Compound; System; Theory; Remark; Result
product complex (PC) for the ligand exchange Al(CH3)3(g) + Si2H6(g) → AlH(CH3)2(g) + CH3SiH2SiH3(g); singlet; ωB97X-D3(BJ); -; "silicon–carbon distance for the bond that the reaction forms 1.87 Å; bond order (Mayer) of the Si–C bond formed on going from reactants to products 1.14"
gaseous SiMe(NC4H8); name: methyl(pyrrolidino)silicon; ωB97X-D3(BJ); -; "Si–C distance (center to ligand) 1.904 Å; Si-N internuclear distance 1.709 Å; C–Si–N interatomic angle 100 deg"
gaseous SiMe(OMe)3⁺; doublet, cation of: trimethoxy(methyl)silane; ωB97X-D3(BJ); -; "Si–C distance (center to ligand) 1.817 Å; shortest centre–ligand Si–O bond distance 1.595 Å; maximum centre-to-ligand Si–O distance 1.685 Å; C-Si-O bond angle (min.) 112 deg; θ_max(C–Si–O) 121 deg; min ∠O-Si-O 88 deg"
transition state of the gas-phase reaction Hf(CH3)2Cp2 + cyclo[NHSiH2NHSiH2] → Hf(NHSiH2NHSiH2(cyclo[CHCHCHCHCH]))(CH3)2Cp; "singlet path; second reactant: a molecular model of a silazane ring of two Si; surface modeled: silicon nitride"; ωB97X-D3(BJ); another of the model's groups binds in the highest saddle, which may lie too low; "Si···C separation in the nascent bond 2.32 Å; Si–C Mayer bond order (forming bond) 0.37"